First-principles data

With r²SCAN, we obtain for Al3Sc(111) / TaN(0001) (WC type, N-terminated) coincidence interface containing interstitial C (A = 0.87 nm² per solute, coincidence lattice of 1:4 surface meshes, azimuthal rotation 0°, TaN strained by -1.6% and -1.6%) (remark: this method missed its lab check; an idealized interface, with no sites tried inside the TaN; the conductor would break within itself first; the fracture surfaces are metastable) an effect of solute on work of separation, per solute atom, Rice-Wang (positive = cohesion-enhancing, negative = embrittling), Al3Sc-side fracture surface carrying the solute of -0.59 eV and a change in interfacial work of separation ΔW_sep per area, solute on the Al3Sc side after fracture of -0.11 J/m².
With optB86b-vdW on r²SCAN geometries, we obtain for Si migration by the vacancy mechanism in V2N (P-31m) (on V's site, paired with a vacancy of V) (remark: not checked against measurements) an impurity–vacancy binding energy (positive if attractive) of 0.61 eV.
With r²SCAN on r²SCAN+rVV10 geometries, we obtain for a C atom (in C5HF6O2; bonded to O and 2 C, and to Ta of the surface; one of 2 alike) of reacted hexafluoroacetylacetone (enol) (split into C5HF6O2 (on Ta) and H (on Ta)) on bare θ-TaN(0001), ending in Ta (adsorbed at a surface density of 1.12 × 10¹⁴ per cm²) (remark: the surface is metastable, as it has a lower form; other products may be lower) a ground-state q_Bader(C) of 0.19 e, a final-state partial charge on C from Bader analysis, including the charge of the core hole of -0.64 e and a Bader electrons gained by the adsorbate upon core-hole creation (overestimates the charge transfer) of 0.77.
Calculations on the reaction HfCp2(NH)* → HfCp2* + NH* on Hf/N-terminated HfN(100) with harmonic transition-state theory on rev-vdW-DF2 (remark: this method missed its lab check on barriers; an adsorbate's ring lies on the surface, and has nearly left its metal; the barrier may be far too high, as the path may not begin at the reactant's lowest pose) yield a log10 of the forward rate constant in s⁻¹ at 200 °C of -10.4, a log10 of the forward rate constant in s⁻¹ at 300 °C of -6.3 and a log10 of the forward rate constant in s⁻¹ at 400 °C of -3.5.
With ωB97X-D3(BJ), we obtain for the product complex of the gas-phase protolysis MoHCp(CO)3 + HI → MoHI(CO)3 + CpH (spin multiplicity 1) a H-C bond distance (bond that forms during the reaction) of 1.10 angstrom and a MBO(H–C) for the bond formed during the reaction of 0.94.
With PBEsol ΔSCF on r²SCAN+rVV10 geometries, we obtain for an O atom (bonded to C, and to Zn of the surface; accepting an H bond from O) of intact adsorbed acetylacetone (enol) on fluorinated hexagonal (wurtzite) ZnO(10-10) with a surface F density of 11.9 nm⁻² (adsorbed at a surface density of 0.75 × 10¹⁴ per cm²) (remark: its lab check passed, but had no case like this; the surface is metastable, as it has a lower form; at best metastable, as a reacted form is lower; a bond of the surface opens) an E_B(O 1s) (adsorbate-free surface E_vac = 0, calibrated to one experimental line) of 538.79 eV and a binding energy offset of the oxygen 1s photoemission peak from the substrate's own peak of 1.60 eV.
With HSE06, we obtain for the complex formed by Zr at the Hf position and Y at the Hf position (ZrHf–YHf) in HfO2 (hafnium oxide) (Pca21) (charge 0, spin 1/2, about C1 symmetry, nucleus: Hf with 7 O at 2.02 to 2.22 Å, 2.2 Å from the atom with the most spin) (remark: the electron may be partly the host's own; the isotropic part lacks core polarization) a ¹⁷⁷Hf isotropic hyperfine parameter a_iso of -22.4 MHz and a dipolar ¹⁷⁷Hf hyperfine coupling constant T (A∥ = a_iso + 2T) of -0.79 MHz.
With PBE0-D3(BJ)//ωB97X-D3(BJ), we obtain for a ligand-transfer intermediate in the gas-phase reaction Ir(CH3)F5 + Al(CH3)3 → Ir(CH3)2F4 + Al(CH3)2F (quartet, whose only reacting bonds are the old Ir-F and the new Al-F) (remark: not checked against measurements; strong spin-orbit coupling is left out) a ΔH(298 K) relative to separated reactants of -278.9 kJ/mol.